DFT results

Within PBE+D3(BJ), H4KN2Rb (Pm, No. 6) (uniaxial ε_[100] = +1.5%, ε⊥ = 0) (remark: doubtful) is found to have a harmonic mean of the directional hole effective masses of 1.568 m_e.
Within LDA+U, hafnium zirconium oxide (HfZr3O8) (C222, No. 21) (remark: doubtful) is found to have a harmonic mean of the directional hole effective masses of 1.156 m_e.
strontium hafnium titanium oxide (Sr3HfTi2O9) (P4/mmm, No. 123) was studied in DFT (r2SCAN) (remark: doubtful), where its harmonic mean of the directional hole effective masses equals 1.633 m_e.
Within DFT (PBEsol), Li2InAlTe4 (I-4) is found to have a harmonic mean of the directional hole effective masses of 0.401 m_e.